Calculated properties

Crystal; Space group; Case; Functional; Remark; ΔHf [eV atom⁻¹]; observed
YNb2V4Sn6; C222, no. 21; -; DFT-PBE; -; -0.24; -
CaBe2As2; P-3m1, no. 164; -; DFT (LDA); -; -0.67; -
CoAg3; Pm-3m, no. 221; -; r2SCAN+rVV10; doubtful: it includes the strain energy of another functional's geometry; 0.27; -
ordered W0.5Mo0.5Si2; C2/m, no. 12; -; DFT-PBE; doubtful: it includes the strain energy of another functional's geometry; -0.37; -
Li2NbBiO6; R3, no. 146; -; r2SCAN+rVV10; -; -2.03; -
Ta3Br4Cl4; -; sheet; DFT-PBEsol; -; -1.14; -
Ti2VMoSi8; C222, no. 21; -; DFT-PBE; -; -0.50; -
ordered AlAs0.25P0.75; P-43m, no. 215; -; LAK; -; -0.71; -
PdS2; Pbca, no. 61; -; DFT (LDA); -; -0.44; formation enthalpy -81.2 kJ/mol (298 K)
In2Ga4PSb4As; Pm, no. 6; -; DFT (LDA); -; -0.16; -
Ga10PN5As4; Pm; -; DFT-PBE; -; -0.10; -
Rb3NaMg4F12; Im-3m; -; DFT-PBE; -; -3.24; -
TlSrI3; Cmcm, no. 63; -; DFT-PBEsol; -; -1.43; -
La4HfZr2O12; R-3, no. 148; -; DFT-r2SCAN; doubtful: it includes the strain energy of another functional's geometry; -3.84; -
ordered Al0.75Ga0.25P0.75As0.25; Cm, no. 8; -; PBE+rVV10L; doubtful: it includes the strain energy of another functional's geometry; -0.51; -
ordered InTe0.5Se0.5; Cm, no. 8; -; r2SCAN+rVV10; doubtful: it includes the strain energy of another functional's geometry; -0.54; -